Within r2SCAN+U, Na5Fe3F14 [P21/c, No. 14] (remark: has imaginary modes; without LO-TO splitting) is found to have a highest optical phonon frequency at Γ of 608 cm^-1.
Electrons in Sr3GeO5 [P4/ncc] was studied in r2SCAN with spin–orbit coupling, where its thermopower at 900 K for a doping level of 1e+18 cm⁻³ equals -523 uV/K, its thermopower at 900 K for a doping level of 1e+19 cm⁻³ equals -327 uV/K and its thermopower at 900 K for a doping level of 1e+20 cm⁻³ equals -147 uV/K.